Simulation summary

Q: What does scalar-relativistic Hartree-Fock give for a pair of neutral Li and Bi atoms in vacuum (lowest potential curve found, separated-atom asymptote set to zero) (remark: not checked against measurements)?
A: The interatomic potential energy U(r) at r = 0.4 Å is 816.2 eV, the interatomic potential energy U(r) at r = 0.45 Å is 594.5 eV, the interatomic potential energy U(r) at r = 0.5 Å is 444.8 eV and the interatomic potential energy U(r) at r = 0.6 Å is 266.1 eV.

Task: estimate the r²SCAN + T-matrix and Boltzmann transport result for substitutional sodium on the zinc site in indium gallium zinc oxide [R3m, rhombohedral] (ordered approximant, 1e20 defects/cc, each with charge -1, excl. free-carrier scattering, directional avg.) (remark: this method missed its lab check on dopants that give free carriers; the change in the bonds probably reaches beyond the atoms calculated; the real, disordered material conducts heat much less well).
Answer: lattice thermal conductivity at 300 K with defect scattering from the mass difference only 23.5 W/(m K)

Task: estimate the r²SCAN-D4/SMD//B3LYP-D4 with no outer waters and a literature proton hydration energy result for the formation of the [Co(C₆H₅O₇)(H₂O)₃]⁻ anion by H⁺ release from aqueous [Co(C₆H₆O₇)(H₂O)₃] (ligand, in any protonation state: citrate) (remark: the same calculation in ωB97M-V/SMD missed its lab check; the method's mean absolute error on like measurements is 4.0 log units).
Answer: pKa value at 25 °C 3.5

Q: What does rev-vdW-DF2//r²SCAN+rVV10 give for the etch step *Ta + *OH + HF(g) → *Ta-F + H2O(g) (HF turning OH into H2O) on amorphous Ta₂O₅ surface with a coverage of 4.7 OH/nm² (at a site with one Ta that starts bonded to O at 1.88, O at 1.93, O at 1.98, O at 2.01, O at 2.02 and O at 2.14 Å, 1.27 nm² cell) (remark: not checked against measurements; a higher saddle may lie on the way; one patch of a glass that a learned potential made; the saddle covers only a later part of the step; the surface is metastable, as it has a lower form)?
A: The E(TS) − E(adsorbed reactants) is 0.39 eV and the transition-state energy relative to the separated reactants is -0.48 eV.

Task: estimate the rev-vdW-DF2//r²SCAN+rVV10 result for the reaction HfCl4 → HfCl3* + Cl* at a full inhibitor layer of 3-hexyne (bound by hexyne + H* → C6H11*; 2.8 per nm²), less one molecule per cell, on Cu₂O(100) model of the Cu native oxide, with 5.6 bridging OH sites per nm² (in-plane cell area 1.43 nm²) (remark: not checked against measurements).
Answer: reaction energy before product desorption, relative to the separated reactants -1.35 eV

Task: estimate the DD-r²SCAN result for a defect pair of a missing carbon atom and substitutional phosphorus on the silicon site in 3C-silicon carbide [F4̄3m, cubic] (minimum-energy configuration at every charge state) (remark: not checked against measurements).
Answer: relaxation volume ΔV_rel of the +2 charge state, Fermi energy at the valence band edge -1.5 Å3, relaxation volume for q = +2, EF at the CBM -2.1 Å3, change in formation energy per unit tensile biaxial strain in the (001) plane for charge state +2 with the Fermi level at the valence band maximum 30 meV/%, strain sensitivity of the defect formation energy under [110] uniaxial tensile stress, signed minimum over orientations (q = +2, Fermi level at VBM) -30 meV/% and max. dE_f/dε over orientations (uniaxial stress ∥ [110], tensile ε > 0, q = +2, EF = E_VBM) 62 meV/%

Task: estimate the HSE06 on r²SCAN geometries result for an O atom (bonded to 3 In and 1 Zn; 3.30 Å from the defect) at an O vacancy holding two H (charge +2; as one H on metal and a hydroxyl; the missing O was bonded to 4 In; nearest metals In at 2.1 Å, In at 2.2 Å, In at 2.7 Å, In at 3.1 Å and In at 3.5 Å) in a-In-Zn-O (cation ratio In:Zn = 2:1) (remark: such values missed their lab check; a learned potential made the glass).
Answer: ¹⁷O quadrupolar coupling constant C_Q -1.56 MHz

Q: What does harmonic transition-state theory on RPBE//rev-vdW-DF2 give for SiH₂N(CH₃)₂(a) → SiHN(CH₃)₂(a) + H(a) on the Mo(110) facet?
A: The log10 k_fwd (s⁻¹) at 200 °C is 11.8, the log10 k_fwd (s⁻¹) at 300 °C is 12.1, the log10 k_fwd (s⁻¹) at 400 °C is 12.3 and the log10 of the reverse reaction rate per site in s⁻¹ at unit coverages and 300 °C is 3.7.

Task: estimate the PBEsol on r²SCAN geometries result for Os replacing Nb at the peak of the γ-surface path for a 1/2[11̄1] displacement on (110) in niobium [Im3̄m, cubic] (remark: not checked against measurements).
Answer: ΔE_seg (site adjacent to the fault plane, nearest position, negative = segregation favored) 0.383 eV and minimum segregation energy among sites near the fault, negative if attractive 0.010 eV

Task: estimate the CCSD(T)//ωB97X-D3(BJ) result for the gas-phase dissociative electron attachment e⁻ + BBr3(OMe2) → BBr2(OMe2) + Br⁻ (remark: not checked against measurements).
Answer: thermodynamic energy threshold E_thr at 0 K 0.79 eV

Q: What does scalar-relativistic r²SCAN give for a pair of neutral K and Ba atoms in vacuum (most stable electronic state found)?
A: The energy gap between the two lowest electronic configurations found at 0.25 Å is 0.08 eV, the energy gap between the two lowest electronic configurations found at 0.3 Å is 1 eV, the energy gap between the two lowest electronic configurations found at 0.45 Å is 0.52 eV, the energy gap between the two lowest electronic configurations found at 0.5 Å is 0.98 eV, the energy gap between the two lowest electronic configurations found at 0.9 Å is 0.29 eV and the energy gap between the two lowest electronic configurations found at 1 Å is 0.46 eV.

Task: estimate the PBEsol on HSE06 geometries result for substitutional iron on the aluminum site in corundum (alumina) (charge -2, spin 3/2, about C3 symmetry, nucleus: Al with 6 O at 1.77 to 2.03 Å, 3.1 Å from the atom with the most spin, mean of 3 alike).
Answer: quadrupole coupling constant CQ(²⁷Al) -6.04 MHz and spin-up minus spin-down electron count in the atom's Voronoi cell -0.001 electrons

Q: What does RPBE give for Nᵢ migration in rock salt titanium carbide (path: the lowest for long-range travel) (remark: a rival form or path lies close; not checked against measurements)?
A: The migration volume (positive if pressure raises the barrier) is 1.9 Å3, the rate of change of the diffusion barrier with equibiaxial tensile strain in the (001) plane, lowest value over orientations is -49 meV/%, the strain derivative of the migration barrier for biaxial strain in the (001) plane (tensile positive), maximum over orientations is -30 meV/%, the min. dE_m/dε over orientations (uniaxial stress ∥ [100], tensile ε > 0) is -27 meV/% and the upper limit over orientations of the slope of hopping barrier versus tensile strain, uniaxial loading along [100] is -12 meV/%.

Task: estimate the TASK result for interstitial H near the Si(001)/HfO₂ interface (0.3 Å into the Si from interface 1, the upper (001) face of Si against HfO2, bonded to 1 O at charge +1, bonded to 2 Hf at charge -1) (remark: one site in one model; a lower state of another sort isn't counted; its depth differs with its charge; the same calculation in HSE06 missed its lab check).
Answer: effective electron correlation energy, U_eff, of the defect in charge state 0 -3.31 eV

Q: What does ωB97M-V/SMD//B3LYP-D4 with 12 explicit outer waters give for the formation of the [Rh(OH)₄(H₂O)₂]⁻ anion by H⁺ release from aqueous [Rh(OH)₃(H₂O)₃] (remark: this method missed its lab check; the method's mean absolute error on like measurements is 1.6 log units)?
A: The pKa value at 25 °C is 9.3 and the standard-state reaction Gibbs free energy (25 °C) is 53.2 kJ/mol.

Task: estimate the r²SCAN+rVV10 result for the reaction SiMe3(NMe2) → SiMe3* + NMe2* (dissociative adsorption) on adsorbate-free GaAs(110) (in-plane supercell area 1.35 nm²).
Answer: zero-point energy correction to the activation energy from the adsorbed state -0.03 eV, ZPE(TS) − ZPE(separated reactants) -0.02 eV, zero-point energy correction to the adsorption energy before reaction 0.01 eV and zero-point energy correction to the reaction energy from the separated reactants to the product -0.01 eV

Task: estimate the r²SCAN+rVV10//rev-vdW-DF2 result for Ta(CH₃)* → Ta(CH₂)* + H* on the Si-terminated TaSi₂(101̄2) surface (remark: this method puts whole depositions too far uphill).
Answer: ΔE_rxn (species adsorbed separately) 0.28 eV

Q: What does PBE0-D3(BJ)//ωB97X-D3(BJ) give for the gas-phase silylation Rh(C2H4)2Cp + SiH4 → Rh(C2H4)2(SiH3) + CpH (remark: not checked against measurements; a lower saddle may exist)?
A: The 298 K enthalpy of the transition structure for elementary step 2 of 2 on the singlet PES relative to infinitely separated reactants is 93.4 kJ/mol.

Task: estimate the HSE result for MgNi2P [Pnma] (r2SCAN structure, axes c < b < a).
Answer: areal ballistic conductance for transport normal to the (001) plane 0.308 ×10¹⁵ S/m², areal ballistic conductance for transport normal to the (100) plane 0.201 ×10¹⁵ S/m², areal ballistic conductance for transport normal to the (010) plane 0.312 ×10¹⁵ S/m², areal ballistic conductance for transport normal to the (110) plane 0.263 ×10¹⁵ S/m², areal ballistic conductance for transport normal to the (101) plane 0.291 ×10¹⁵ S/m² and areal ballistic conductance for transport normal to the (011) plane 0.331 ×10¹⁵ S/m²

Q: What does ωB97M-V//r²SCAN+rVV10 give for the reaction Ru(PhEt)(Et-chd) → Ru(PhEt)* + Et-chd (with further changes of bonds; Ru(PhEt)(Et-chd) = (1-ethyl-1,4-cyclohexadiene)(ethylbenzene)ruthenium) on OH-terminated amorphous SiO₂ (4.1 OH nm⁻²) (in-plane cell area 1.45 nm²) (remark: r2SCAN+rVV10 missed its lab check on barriers; a higher saddle may lie on the way; a lower path may exist; one patch of a glass that a learned potential made; other bonds change too; the products lie above the transition state; the slab has a lower form)?
A: The transition-state energy relative to the separated reactants is 0.39 eV.

Q: What does HSE give for a defect pair of a substitutional nitrogen dopant and a substitutional carbon dopant in silicon (charge 0, spin 1/2, about C3v symmetry, nucleus: Si with 1 C at 1.90 Å and 3 Si at 2.38 to 2.41 Å, 1.9 Å from the atom with the most spin, mean of 3 alike) (remark: sensitive to the k-mesh; rough, as it's sensitive to the k-mesh; the isotropic part lacks core polarization)?
A: The ²⁹Si isotropic hyperfine coupling constant is 34.8 MHz and the anisotropic ²⁹Si hyperfine constant b (A∥ = a + 2b) is 0.78 MHz.

Q: What does r²SCAN give for interstitial H in bixbyite In2O3 [Ia-3] (charge +1, C1 symmetry, local vibrational mode: the 3rd highest of 4, a bend or wag of H across its bond to O)?
A: The mode kinetic energy fraction on the defect H is 0.95, the fraction of the mode's kinetic energy on one O atom 0.99 Å from the defect H atom is 0.03 and the angle between ⟨110⟩ and the displacement of the defect H atom is 3 deg.

Q: What does HSE06 ΔSCF give for a Si atom (bonded to 1 H at 1.60 Å and 3 Si at 2.36 to 2.43 Å; bonded to the added H; 2.1 Å into the Si from the interface) at interstitial H (charge +1; 1.0 Å into the Si from the interface) in a stack of (001)Si/Si₄O₅N₂ structure (remark: atoms' shifts narrowly missed their lab check; one small model of the interface; the frozen core made Si's shifts 12% too large in test molecules)?
A: The silicon 2p core-electron binding energy relative to its average inside the Si with the defect absent is 1.35 eV.

Task: estimate the r²SCAN+rVV10 result for a van der Waals stack of 5 MoS₂ monolayers arranged as AbA CaC AbA CaC AbA (site order: bottom to top, uppercase = anion) (remark: not checked against measurements).
Answer: avg. ESP at layer 5 atoms minus avg. ESP at layer 4 atoms (bottom-up numbering) -61.6 mV and sheet density of electrons donated by layer 4 to layer 5 above 1.81 ×10¹² cm⁻²